DFT results

The complex formed by a sulfur-on-oxygen substitution and a niobium-on-hafnium substitution (SO–NbHf) in m-hafnia (charge 0, spin 1/2, on the O site with 3 Hf at a mean 2.08 Å, about C1 symmetry, nucleus: O with 2 Hf at 2.07 to 2.08 Å and 1 Nb at 2.09 Å, 2.09 Å from the atom with the most spin) was studied in hybrid DFT (HSE06), where its isotropic ¹⁷O hyperfine coupling a equals 2.50 MHz, its axial ¹⁷O hyperfine coupling b (A∥ = a + 2b) equals -4.23 MHz, its net spin on the atom (in its Voronoi cell) equals 0.038 electrons and its net p spin on the atom (in its PAW sphere) equals 0.009 electrons.